the reaction SiH2* → SiH* + H* on Si-terminated tetragonal MoSi2(112)
functional: rev-vdW-DF2
Si-H distance in the transition state (breaking bond): 2.00 Å
magnitude of the transition state's imaginary frequency (rigid slab): 447 cm-1
net Bader charge on the adsorbate in the transition state: -0.19 e
zero-point correction to the forward barrier: -0.06 eV